SCAN run on ordered Ge0.125Si0.875 (P-4m2) finished: mean atomic volume = 20.3 A^3/atom